When the cleavage of the Si–Sn bond by aqueous HF2⁻ in the Si(OH)3-SnH3 cluster model of SiGeSn (3 added explicit waters, c(etchant) = 1 mol/L, along the associative path) is calculated with PBE0-D3(BJ)/SMD//B3LYP-D4 (remark: this method missed its lab check; the change with temperature is unreliable), the log₁₀(k_TST/s⁻¹) per bond (80 °C, [etchant] = 1 M) is 4.4. We ran r2SCAN-D4/SMD//B3LYP-D4 on Si–O bond scission in Si(OSiH3)2F-OSiH3, a molecular model of SiO2, via acidic hydrolysis with H3O⁺ in water (3 added explicit waters, c(etchant) = 1 mol/L, along the associative path) (remark: this method missed its lab check; the change with temperature is unreliable; probably too high, as the hydronium must stay beside the bond) and found that its log₁₀(k_TST/s⁻¹) per bond (80 °C, [etchant] = 1 M) is -3.8 and its log₁₀(k_TST/s⁻¹) per bond (160 °C, [etchant] = 1 M) is -2.5. We ran r2SCAN-D4/SMD//B3LYP-D4 on Y–O bond cleavage in YF2(H2O)-OY(OH)2(H2O) (a cluster model of Y2O3) by F⁻ in aqueous solution (3 additional explicit waters, etchant concentration 1 mol/L, via initial coordination of the entering group to the metal) (remark: this method missed its lab check; the change with temperature is unreliable; the metal has fewer neighbors than in many solids, so may react far more easily than its film; the metal may hold too few waters; ωB97M-V's barriers on metals are below measured ones; forms with a further bridge, which can be much lower, were left out) and found that its log₁₀(k_TST/s⁻¹) per bond (80 °C, [etchant] = 1 M) is 6.9. When Ge–O bond cleavage in Ge(OH)3-OGe(OH)3 (a cluster model of GeO2) by Cl⁻ in aqueous solution (3 added explicit waters, c(etchant) = 1 mol/L, along the associative path) is calculated with ωB97M-V/C-PCM//B3LYP-D4 (remark: this method missed its lab check; the change with temperature is unreliable), the log₁₀(k_TST/s⁻¹) per bond (80 °C, [etchant] = 1 M) is 0.5. When the aqueous cleavage of the Si-N bond of Si(OH)3-NH2 (a cluster model of silicon nitride) by HF with HCl (3 further explicit waters, etchant at 1 mol/L, its parts already together, associative path) is calculated with PBE0-D3(BJ)/SMD//B3LYP-D4 (remark: this method missed its lab check; the change with temperature is unreliable; ωB97M-V's Si-N barriers are far below those from measured etch rates), the base-10 logarithm of the per-bond Eyring rate in s⁻¹ at 80 °C and a pre-associated etchant concentration of 1 mol L⁻¹ is 9.8. When aqueous-phase scission of the titanium–oxygen bond in Ti(OH)2F-OTi(OH)3 (a molecular model for TiO2) by HF (3 additional explicit waters, etchant concentration 1 mol/L, via initial coordination of the entering group to the metal) is calculated with ωB97M-V/C-PCM//B3LYP-D4 (remark: this method missed its lab check; the change with temperature is unreliable; the metal has fewer neighbors than in many solids, so may react far more easily than its film; the metal may hold too few waters; ωB97M-V's barriers on metals are below measured ones; forms with a further bridge, which can be much lower, were left out), the log₁₀(k_TST/s⁻¹) per bond (80 °C, [etchant] = 1 M) is 6.6. We ran PBE0-D3(BJ)/SMD//B3LYP-D4 on the aqueous cleavage of the Ge-Ge bond of Ge(OH)2-Ge on an edge of a ten-atom cage cut from germanium and capped with H, as on a (100) face (a cluster model of germanium) by HF (3 added explicit waters, c(etchant) = 1 mol/L, along the associative path) (remark: this method missed its lab check; the change with temperature is unreliable; ωB97M-V's barriers for Ge and SiGe are far above those from measured etch rates) and found that its log₁₀(k_TST/s⁻¹) per bond (80 °C, [etchant] = 1 M) is -6.6. We ran DLPNO-CCSD(T)/CBS//B3LYP-D4 plus ωB97M-V/SMD solvation on the aqueous cleavage of the Ge-H bond of GeH(SiH3)2-H (a cluster model of SiGe) by HF2⁻ (3 further explicit waters, etchant at 1 mol/L, direct path with no adduct) (remark: this method missed its lab check; the change with temperature is unreliable; ωB97M-V's barriers for Ge and SiGe are far above those from measured etch rates) and found that its log₁₀(k_TST/s⁻¹) per bond (80 °C, [etchant] = 1 M) is -11.2. We ran LC-ωPBE-D3(BJ)/SMD//B3LYP-D4 on the aqueous cleavage of the Sn-O bond of Sn(CH3)(OH)2-OSn(OH)2CH3 (a cluster model of a tin-oxo resist) by HO2⁻ (keeping its O-O bond) (3 further explicit waters, etchant at 1 mol/L, a path on which the metal first binds the new group) (remark: this method missed its lab check; the change with temperature is unreliable; rough, as its top isn't a saddle; the metal has fewer neighbors than in many solids, so may react far more easily than its film; the metal may hold too few waters; ωB97M-V's barriers on metals are below measured ones; forms with a further bridge, which can be much lower, were left out) and found that its log₁₀(k_TST/s⁻¹) per bond (80 °C, [etchant] = 1 M) is 7.6. We ran PBE0-D3(BJ)/SMD//B3LYP-D4 on the aqueous cleavage of the Si-Cl bond of Si(OSiH3)3-Cl (a cluster model of SiO2 with leftover Cl) by HF (adduct-free direct pathway, 1 M etchant, 3 added explicit waters) (remark: this method missed its lab check; the change with temperature is unreliable) and found that its log₁₀(k_TST/s⁻¹) per bond (80 °C, [etchant] = 1 M) is 2.6. We ran r2SCAN-D4/SMD//B3LYP-D4 on the aqueous cleavage of the As-O bond of As(OH)2-OAs(OH)2 (a cluster model of the native oxide of a III-V compound of As) by HCl (reactants plus 3 explicit H2O, preformed etchant complex conc. 1 M, direct non-adduct route) (remark: this method missed its lab check; the change with temperature is unreliable) and found that its base-10 logarithm of the per-bond Eyring rate in s⁻¹ at 80 °C and a pre-associated etchant concentration of 1 mol L⁻¹ is 5.4. We ran r2SCAN-D4/SMD//B3LYP-D4 on the aqueous reaction in which the HO2⁻ anion oxidizes the germanium–silicon bond of the SiGe model cluster GeF3-SiH3 (stepwise oxidative pathway, 1 M etchant, 3 added explicit waters) (remark: this method missed its lab check; the change with temperature is unreliable; ωB97M-V's barriers for Ge and SiGe are far above those from measured etch rates) and found that its log₁₀(k_TST/s⁻¹) per bond (80 °C, [etchant] = 1 M) is 8.4. We ran PBE0-D3(BJ)/SMD//B3LYP-D4 on the reaction Si(CH3)3-OSi(OH)3 + OH⁻ (aqueous Si–O cleavage, cluster model for silylated oxides or low-k films) (3 added explicit waters, c(etchant) = 1 mol/L, along the associative path) (remark: this method missed its lab check; the change with temperature is unreliable) and found that its log₁₀(k_TST/s⁻¹) per bond (80 °C, [etchant] = 1 M) is -0.6. When the aqueous oxidation of the Si-C bond of Si(OH)3-CH2SiH3 (a cluster model of SiC or SiCO) by peracetic acid (stepwise oxidative pathway, 1 M etchant, 3 added explicit waters) is calculated with r2SCAN-D4/SMD//B3LYP-D4 (remark: this method missed its lab check; the change with temperature is unreliable), the log₁₀(k_TST/s⁻¹) per bond (80 °C, [etchant] = 1 M) is -2.1. When the H3O⁺-promoted hydrolysis of the Si–N bond of the Si3N4 model cluster Si(OH)3-N(SiH3)2 in water (3 added explicit waters, c(etchant) = 1 mol/L, along the associative path) is calculated with ωB97M-V/C-PCM//B3LYP-D4 (remark: this method missed its lab check; the change with temperature is unreliable; ωB97M-V's Si-N barriers are far below those from measured etch rates), the log₁₀(k_TST/s⁻¹) per bond (80 °C, [etchant] = 1 M) is 2.9 and the log₁₀(k_TST/s⁻¹) per bond (160 °C, [etchant] = 1 M) is 2.8. When Al–O bond cleavage in the aluminum silicate cluster model Al(OH)2(H2O)–OSi(OH)3 by HF with H3O⁺ in aqueous solution (reactants plus 3 explicit H2O, preformed etchant complex conc. 1 M, incoming group attaches to the metal first) is calculated with LC-ωPBE-D3(BJ)/SMD//B3LYP-D4 (remark: this method missed its lab check; the change with temperature is unreliable; the metal has fewer neighbors than in many solids, so may react far more easily than its film; the metal may hold too few waters; ωB97M-V's barriers on metals are below measured ones; forms with a further bridge, which can be much lower, were left out), the base-10 logarithm of the per-bond Eyring rate in s⁻¹ at 80 °C and a pre-associated etchant concentration of 1 mol L⁻¹ is 1.4.